First-principles data

Formula & Case & Method & Remark & Bond length C-H [Å] & Bond length C-C [Å] & Height above the adsorbate-free surface's top heavy atom [Å] \\
\hline
amorphous SiO2 with 4.1 Si-CH3 per nm² & C atom (in C7H6O; bonded to H and 2 C; one of 5 alike) of reacted benzaldehyde (turned into C8H9O (with CH3 from the slab, on Si)), coverage 0.69 per nm² & r2SCAN+rVV10 & one small patch, and a learned potential made the glass; other products may be lower & 1.08 & 1.39 & 2.7 \\